Formula; Space group; System; Functional; Remark; Result
4H-SiC; P63mc; C on Si's site next to F on C's site, in its lowest form at each charge; r2SCAN meta-GGA; not checked against measurements; "trace of the relaxation volume tensor for q = +2, EF at the VBM -3.6 Å^3; relaxation volume of the defect with charge +2, electron chemical potential at the CBM -2.8 Å^3; strain derivative of the defect formation energy, dE_f/dε, for biaxial tension in the (001) plane, q = +2, EF at the VBM -10 meV/%; strain derivative of the defect formation energy for uniaxial stress along [100] (tensile strain positive), charge state +2, EF at the VBM, minimum over defect orientations -56 meV/%; upper limit over orientations of the formation energy vs. tensile strain slope, uniaxial stress along [100], charge +2, Fermi energy at the valence band edge 101 meV/%"
cubic Pt; Fm-3m; ISF lying in the (111) plane, under 3% tensile strain along the plane's normal, counting the work against that constant stress; PBEsol on r2SCAN geometries; not checked against measurements; fault energy per unit area 249 mJ/m²
a free-standing (100) film of 6 cation layers cut from polar orthorhombic (Pca21) HfO2; -; polar axis c, with 4 H2O taken up on each face per 25 Å² cell; r2SCAN on r2SCAN+rVV10 geometries; not checked against measurements; "total energy referenced to the bulk monoclinic (P21/c) crystal and isolated H2O molecules at T = 0 K -202.0 meV per cation; bulk energy of the parent phase with respect to monoclinic P21/c bulk 61.7 meV per cation"
a-Si3N4 slab terminated by NH2 (4.3 nm⁻²) and NH (4.3 nm⁻²); -; "reaction MoOF4 → MoOF3* + F* at a full inhibitor layer of acetylacetone (enol) (bound by Hacac + NH2* → C5H7O2* + NH3; 3.4 per nm²), less one molecule per cell,, 1.16 nm² cell"; r2SCAN+rVV10; "not checked against measurements; its edge-sharing tetrahedra may be unusually reactive; one patch of a glass that a learned potential made; other bonds change too; the slab has a lower form"; reaction energy from the separated reactants to the adsorbed products -1.32 eV
amorphous InGaZnO4 of low density (4.75 g/cm³); -; "O atom (bonded to 2 In, 1 Ga and 1 Zn; 3.05 Å from the defect) at an O vacancy holding one H (charge -1; as H on metal; the missing O was bonded to 2 In and 1 Ga; nearest metals Ga at 1.7 Å, In at 2.6 Å, Ga at 3.2 Å, Zn at 3.3 Å and In at 3.5 Å)"; HSE06 on r2SCAN geometries; "such values missed their lab check; a learned potential made the glass; it may ionize in a larger cell; metals trap two of the electrons, and in HSE06 such forms are almost never as stable as charge +1"; ¹⁷O NMR quadrupolar coupling parameter C_Q -2.02 MHz
HF on an a-SiO2 surface with an OH density of 4.1 nm⁻²; -; coverage 0.69 per nm², intact; CCSD(T)-corrected RPA+rSE//r2SCAN+rVV10; "not checked against measurements; one small patch, and a learned potential made the glass; the surface is metastable, as it has a lower form"; adsorbate binding energy Eb (more negative = stronger binding) -0.63 eV
reaction of the F⁻ anion with Si(OH)2F–OSiH3 (model compound for SiO2) that cleaves the Si–O linkage in water; -; 3 further explicit waters, etchant at 1 mol/L, associative path; ωB97M-V/SMD//B3LYP-D4; this method missed its lab check; "Gibbs energy of activation at 25 °C taken as the largest increase from the reactants or any preceding minimum 62.0 kJ mol⁻¹; log10 k (Eyring, per bond, k in s⁻¹, 25 °C, 1 M etchant) 1.9; common logarithm of the per-bond second-order rate constant k2 in L mol⁻¹ s⁻¹ (Eyring theory, 25 °C, infinite dilution) 2.1"
amorphous In-Ga-Zn oxide (In:Ga:Zn = 1:3:6); -; "Zn atom (bonded to 4 O; 3.94 Å from the defect) at an O vacancy holding one H (charge +1; as H on metal; the missing O was bonded to 1 In, 2 Ga and 1 Zn; nearest metals Ga at 1.8 Å, Zn at 1.9 Å, In at 2.6 Å, Ga at 2.9 Å and Ga at 3.3 Å)"; HSE06 on r2SCAN geometries; "such values missed their lab check; a learned potential made the glass; includes a lasting rearrangement of the glass"; QCC C_Q for Zn-67 -29.5 MHz
the gas-phase reaction Be(NMe2)2 → BeH(NMe2) + MeN=CH2; -; -; CCSD(T)//PBE0-D3(BJ); not checked against measurements; heat of reaction at 298 K (ΔH, negative if exothermic) 183.9 kJ mol⁻¹
CHCC/ScSi(010) (Sc/Si-terminated, axis convention c < a < b); -; -; RPBE//rev-vdW-DF2; "the same calculation in rev-vdW-DF2 missed its lab check; the program warned about an electronic state"; formation energy relative to CH4(g) and H2(g) 5.08 eV
the aqueous equilibrium [SnCl2(OH)2(H2O)2] + Cl⁻ + H⁺ ⇌ [SnCl3(OH)(H2O)2] + H2O; -; -; PBE0-D3(BJ)/SMD//B3LYP-D4 with no outer waters and a literature proton hydration energy; not checked against measurements, and ωB97M-V/SMD's mean absolute error on binding constants is 8.1 log units; log10(Keq) at T = 25 °C 11.5
SiBr3CH3 adsorbed on W(110); -; -; detailed balance with unit sticking on r2SCAN+rVV10//rev-vdW-DF2; the same calculation in rev-vdW-DF2 missed its lab check on binding energies; "log10 of the rate constant for desorption in s⁻¹ at 200 °C 5.7; log10 of the rate constant for desorption in s⁻¹ at 300 °C 7.5; log10 of the rate constant for desorption in s⁻¹ at 400 °C 8.8"
diamond cubic Si; Fd-3m; N on Si's site, charge +1, atom: Si with 1 N at 2.02 Å and 3 Si at 2.41 Å, 2.0 Å from the defect; PBEsol ΔSCF on r2SCAN geometries; "such values missed their lab check; one k-point can split like atoms by about 0.3 eV; the frozen core may make Si's shifts 10 to 20% too large; less sure, as charge may have moved towards the hole"; Si 2p BE shift vs. pristine crystal 1.31 eV
B2 RuAl; -; -; RPBE + Boltzmann transport; the same calculation in r2SCAN missed its lab check; "electron mean free path λ at 295 K, from the ρλ product and the phonon-limited resistivity 7.88 nm; current-weighted electron mean free path at 295 K 8.46 nm"
polar orthorhombic (Pca21) ZrO2 with Ti on 12.5% of the cation sites; -; stress-free, one quasi-random Zr28Ti4O64 cell, uniform polarization reversal through the tetragonal structure; r2SCAN meta-GGA; "the same calculation in r2SCAN+rVV10 missed its lab check; real films switch at far lower fields"; "homogeneous-switching coercive field from the path's steepest slope, forward 9.7 MV/cm; Ec,int from the path's maximum slope, backward direction 9.0 MV/cm"
HfSiO4; I41/amd; As on O's site; DD-RSH-CAM; this method missed its lab check on levels; emission FWHM at 300 K for hole capture in charge state -1 0.69 eV